First-principles data

RPA+rSE@PBEsol//r²SCAN+rVV10 predicts that H2O adsorbed on an α-cristobalite SiO2(101) slab carrying 4.9 Si-CH3 per nm² (molecularly adsorbed at 0.61 per nm²) (remark: not checked against measurements) has an adsorption energy (negative if bound) of -0.38 eV.
RPA+rSE@PBEsol//r²SCAN+rVV10 gives HCl on CH3-terminated Si(111), all top-layer Si dangling bonds capped by CH3 (molecularly adsorbed at 0.87 per nm²) (remark: not checked against measurements) an adsorption energy (negative if bound) of -0.12 eV.
r²SCAN+rVV10 gives an atomic O adsorbate on a bare monoclinic HfO2(001) slab (coverage of 0.95 × 10¹⁴ cm⁻²) (remark: not checked against measurements; the surface is metastable, as it has a lower form) an adsorption energy (negative if bound) of -3.00 eV and an adsorption energy (against half a free O2 molecule) of -0.17 eV.
ωB97M-V//r²SCAN+rVV10 predicts that InMe2Cl adsorbed on hydroxylated α-Al2O3(0001), with 15.3 bridging OH per nm² (molecularly adsorbed at 0.73 per nm²) (remark: not checked against measurements; counts from the monomer, though the vapour can be largely dimers) has an adsorption energy (negative if bound) of -1.71 eV.